At the r2SCAN meta-GGA level, the In-Li pair (InGa–LiGa) in GaN (net charge -2 e) shows a Bader charge of N (one atom 3.4 Å from the defect's centre) of -1.65 e, a Bader charge of Ga (mean over 2 atoms 3.5 Å from the defect's centre) of 1.61 e, a Bader charge of Ga (one atom 3.9 Å from the defect's centre) of 1.62 e, a Bader charge of Ga (mean over 2 atoms 4.1 Å from the defect's centre) of 1.60 e and a Bader charge of Ga (mean over 2 atoms 4.5 Å from the defect's centre) of 1.61 e. According to r2SCAN on r2SCAN+rVV10 geometries, a surface N atom (bonded to 2 Si, and to C and Co of the adsorbate; 0.3 Å below the adsorbate-free surface's top heavy atom) beside intact adsorbed dicobalt hexacarbonyl tert-butylacetylene on β-Si3N4 (0001) surface without adsorbates (adsorbed at an areal density of 0.67/nm²) (remark: the surface is metastable, as it has a lower form; partly dissociated, with a bond stretched by over 18%; at best metastable, as a reacted form is lower; a bond of the surface opens) has a Bader charge of N (ground state) of -1.83 e and a Bader charge of N (with the core hole, counting its charge) of -1.53 e. At the r2SCAN meta-GGA level, B on Al's site next to Ca on Al's site in wurtzite AlN (P63mc) (charge -1) shows a Bader charge of N (mean over 2 atoms 3.0 Å from the defect's centre) of -2.31 e, a Bader charge of N (one atom 3.6 Å from the defect's centre) of -2.33 e, a Bader charge of Al (mean over 2 atoms 3.8 Å from the defect's centre) of 2.39 e, a Bader charge of Al (one atom 4.2 Å from the defect's centre) of 2.39 e and a Bader charge of Al (one atom 4.4 Å from the defect's centre) of 2.40 e.